DFT-r2SCAN run on (Ga2Al)≡N• dangling bond near the Si3N4/polar Al0.25Ga0.75N interfaces, 0.8 Å into the Al0.25Ga0.75N from interface 2, the N face, (000-1), of Al0.25Ga0.75N against Si3N4, total charge 0, reaction: N-H + H′2 → N-H′ + HH′ (remark: one path at one site in one model; more than one step, with one saddle converged; only H's modes are counted; not checked against measurements) finished: ZPE(TS) − ZPE(initial state), H isotope = -0.157 eV, ΔE_ZPE‡ (forward, D) = -0.111 eV, change in reverse barrier height due to zero-point energy, H case = -0.157 eV, ΔE_ZPE,rev (D) = -0.111 eV, ΔZPE of reaction for H = 0.000 eV, ΔE_ZPE (reaction, D) = 0.000 eV
rev-vdW-DF2 run on 3-atom Ru cluster on hydroxylated monoclinic HfO2(-111), with 2.3 terminal OH and 2.3 bridging OH per nm², most favorable adsorption geometry found, cluster unreacted with the surface (remark: the same calculation in r2SCAN+rVV10 missed its lab check; rests on an intact structure that is metastable against reacting with the surface) finished: formation energy per metal atom (reference: bulk metal) = 3.39 eV, E_b/n relative to isolated gas-phase atoms (positive = bound) = 3.77 eV
DFT-HSE06 run on 3C-silicon carbide, P(Si)–Va(Si) complex, 3C polytype, charge -1, spin 1, about Cs symmetry, nucleus: P with 4 C at 1.70 to 1.85 Å, part of the defect, 3.71 Å from the atom with the most spin (remark: the isotropic part lacks core polarization) finished: isotropic ³¹P hyperfine coupling constant = 0.29 MHz, b(³¹P) (A∥ = a + 2b) = 0.55 MHz
HSE06-D3(BJ)//r2SCAN+rVV10 run on bare (110)-oriented In0.5Ga0.5As substrate, etch step *InF + HF(g) → *InF-F + H (on 1 As) (HF splitting its H-F bond; once the site has reacted with 1 HF), cell area 1.46 nm² (remark: not checked against measurements; other bonds change too; the alloy is an ordered stand-in; the product isn't quite the equation's) finished: reaction energy ΔE_r (product relative to isolated reactants) = -0.52 eV
r2SCAN+rVV10 run on Si0.5Ge0.5(100)(2×1) with two Cl per dimer (one on each atom), etch step (*Si)SiCl3 + *Ge-Cl → *Si-*Ge + SiCl4(g), where the two that stay were already bonded before the step (SiCl4 leaving, with a neighbour's Cl; once the site has reacted with 2 HCl), starting coordination of the Si site: 3 Cl at 2.04, 2.04, 2.04 Å + 1 Si at 2.38 Å, scissile bond 2.38 Å, A_cell = 1.22 nm² (remark: includes the strain of a crowded layer; one random arrangement of the alloy) finished: zero-point contribution to the activation barrier = -0.03 eV
r2SCAN+rVV10 run on clean anatase TiO2(101), Cl atom (in ClF2; bonded to 2 F, and to O of the surface) of reacted ClF3 (split into ClF2 (on O) and F (on Ti)), adsorbate coverage of 0.86 per nm² (remark: other products may be lower) finished: distance from Cl to its nearest bonded F neighbour = 1.64 Å, d_max(Cl–F) = 1.73 Å, adsorbate–substrate bond distance d(Cl–O) = 1.80 Å, height z (z = 0 at the top heavy atom of the adsorbate-free surface) = 1.7 Å
r2SCAN ΔSCF run on a-InGaZnO (In:Ga:Zn = 2:3:1), In atom (with a share of the trapped electrons; neighbours O at 2.10, 2.10, 2.29, 2.42 and 2.51 Å; nearest metal In at 2.88 Å; 3.04 Å from the defect) at interstitial H (charge -1; as a hydroxyl; nearest metals Ga at 2.5 Å, In at 2.6 Å, In at 2.7 Å, In at 3.0 Å and In at 3.2 Å) (remark: not checked against measurements; a learned potential made the glass; it may ionize in a larger cell; metals trap two of the electrons, and in HSE06 such forms are almost never as stable as charge +1; without the cell's charged background, about 0.2 eV higher per unit of positive charge) finished: In 3d core-level binding energy shift relative to the In average in the defect-free film = -0.60 eV
ωB97M-V/C-PCM//B3LYP-D4 run on oxidation of the Si-H bond of Si(OSiH3)(SiH3)2-H by H2O2 in aqueous HCl-containing solution, Si(OSiH3)(SiH3)2-H modelling native SiOx on Si, 3 additional explicit waters, 1 M preassociated etchant, alternative (not the lowest) path, one-step oxidation (remark: this method missed its lab check; probably too high, as this functional overestimates saddles with a long O-O bond) finished: ΔG‡(25 °C, largest rise from reactants or any earlier minimum) = 129.9 kJ/mol
r2SCAN+rVV10 run on As2Se3 (space group C2/m), Re on As's site, on the 4i site with 6 Se neighbours at a mean 2.68 Å finished: d_NN(Re–Se) at q = +2 = 2.44 Å, Re displacement from the ideal lattice site, charge state +2 = 0.12 Å, d_NN(Re–Se) at q = +1 = 2.47 Å, Re displacement from the ideal lattice site, charge state +1 = 0.15 Å, d_NN(Re–As) at q = -1 = 2.46 Å, Re displacement from the ideal lattice site, charge state -1 = 0.53 Å
rev-vdW-DF2 run on wurtzite ZnO, clean (10-10) surface, ordered monolayer of the thiol C12H23F3S (R-SH → RS* + H*, R = 12,12,12-trifluorododecyl, H* on a surface anion), grafting density 2.98 molecules/nm², 1 per simulation cell (remark: this kind of calculation missed its lab check; such changes were mostly too negative) finished: work function change upon coating (vacuum level shift, no band bending) = -0.56 eV
DFT-r2SCAN run on rhombohedral InGaZnO4 (R3m) with I substituting for 2.78% of the O (1.4×10²¹ dopants per cm³), layered crystal, Ga and Zn never sharing a layer, neutral dopant supercell, site bonded to 1 Ga and 3 Zn, cell not relaxed after doping (undoped r2SCAN lattice), no spin-orbit (remark: not checked against measurements) finished: zone-folding-corrected Fermi velocity ratio v_F(doped)/v_F(undoped band) = 1, unfolded spectral weight at the Fermi level = 92 %, fraction of the band's weight on iodine at the Fermi surface = 1.6 %, wavefunction weight of the undoped band on the replaced atom at k_F = 1.2 %
DD-RSH-CAM run on orthorhombic antimony(III) selenide (space group Pnma), B(i) (remark: a lower state may be missing; this method missed its lab check) finished: highest stable charge state = 3 e, lower limit of the stable charge states = -1 e
HSE06-D3(BJ)//r2SCAN+rVV10 run on bulk solid SrF2 (space group Fm-3m), etch reaction SrF2(s) + 2 CH3COOH(g) → Sr(CH3COO)2(g) + 2 HF(g) (remark: only r2SCAN+rVV10 has a lab check's verdict) finished: overall ΔE per removed atom = 3.80 eV
r2SCAN+rVV10 run on α-cristobalite SiO2(101) at a hydroxyl coverage of 4.9 nm⁻² (one OH per silanol Si), reaction O-AlEt2* + H2 → O-AlHEt* + C2H6 (co-reactant's ligand exchange; following O-H* + AlEt3 → O-AlEt2* + C2H6; the grafted Al is bonded to one O and one OH of the surface), cell area 1.63 nm² (remark: not checked against measurements) finished: ΔE_ads of the pre-reaction complex (negative when bound) = -0.08 eV, overall reaction energy ΔE (isolated reactants → isolated products) = -0.23 eV, ΔE_rxn (separated reactants → separated products, best site found) = -0.39 eV, ΔE_rxn from separated reactants to products still adsorbed on the surface = 0.13 eV
harmonic transition-state theory on rev-vdW-DF2 run on N(CH3)3* → CH3N(CH2)CH3* + H* on η2-CuAl(001) (Al/Cu-terminated, axis convention b < c < a) (remark: this method missed its lab check on barriers) finished: log10 of the rate constant of the forward reaction in s⁻¹ at 200 °C = -1.7, log10 of the rate constant of the forward reaction in s⁻¹ at 300 °C = 0.8, log10 of the rate constant of the forward reaction in s⁻¹ at 400 °C = 2.5, common logarithm of the rate constant of the back reaction in s⁻¹ per site, at 300 °C and unit coverages = -0.3, log10 of the reactive uptake coefficient per gas-surface collision at T = 300 °C = -6.0
RPBE//rev-vdW-DF2 run on CHOH(ads) → CH(ads) + OH(ads) on Al/Cu-terminated θ CuAl2(101) finished: reaction barrier measured from the adsorbed reactant = 0.33 eV